Simulation summary

compound  method  remark  result
Os3Ti/amorphous ZrO2 interface  r2SCAN with HSE06 band edges  a learned potential made the glass; doubtful  Schottky barrier height for holes 3.66 eV
4H-SiC with an amorphous Si2Y2O7 overlayer  r2SCAN with hybrid band edges  a learned potential made the glass  VBO (barrier for holes) 2.73 eV
Sb3Ba/amorphous SiO2 interface  r2SCAN with HSE06 band edges  a learned potential made the glass; doubtful  Schottky barrier height for holes 6.03 eV
Ta/amorphous ZrO2 interface  r2SCAN with HSE06 band edges  a learned potential made the glass; doubtful  Schottky barrier height for holes 3.95 eV